Calculated properties

ZrSi2N4 [R3m] | PBEsol | lowest zone-center optical phonon frequency (negative if imaginary): 135.0 cm⁻¹ | average electronic part of the relative permittivity: 7.959 | mean long-wavelength refractive index: 2.821 | double refraction (ne − no): 0.276
ordered CuAl0.5Ga0.5O2 [P-3m1, trigonal] | SevenNet-0 (machine-learned potential) | lowest zone-center optical phonon frequency (negative if imaginary): 51.20 cm⁻¹
Co3Ni2Si10 [R-3m, rhombohedral] | MACE-MPA-0 (machine-learned potential) | lowest zone-center optical phonon frequency (negative if imaginary): 63.49 cm⁻¹
GaTaO4 [I41/amd, tetragonal], on the lattice of AlTaO4 | PET-OMAD-S (machine-learned potential) | lowest zone-center optical phonon frequency (negative if imaginary): 61.91 cm⁻¹